Calculated properties

crystal  space group  system  functional  remark  result
Hf2Al3  Fdd2, no. 43  -  r²SCAN  -  volume 17.9 Å³/atom
Ge2Nb2N5  P63/mmc, no. 194  -  r²SCAN  -  energy of formation -0.65 eV/atom
MgNiSi  Pnma, no. 62  -  r2SCAN, for the best-conducting or the mean polarisation  above a zero of ε1 at 2.61 eV that is too damped to count  energy of the lowest plasmon for the best-conducting or the mean polarisation 17.32 eV
Be3PdTe4  P-4m2, no. 115  temperature: 300  Boltzmann equation in PET-MAD, on a structure that the potential relaxed and DFT didn't  -  share of the lattice thermal conductivity that is tunnelling between modes at 300 K by the Boltzmann equation in a learned potential 0.56 %; share of the heat-carrying phonons' scattering that is by four-phonon collisions at 300 K by the Boltzmann equation in a learned potential 8.3 %; free path beyond which half of the heat is carried at 300 K by the Boltzmann equation in a learned potential 67.5 nm; lattice thermal conductivity along a at 300 K by the Boltzmann equation in a learned potential 22.15 W/(m K); lattice thermal conductivity along b at 300 K by the Boltzmann equation in a learned potential 22.15 W/(m K); lattice thermal conductivity along c at 300 K by the Boltzmann equation in a learned potential 5.71 W/(m K)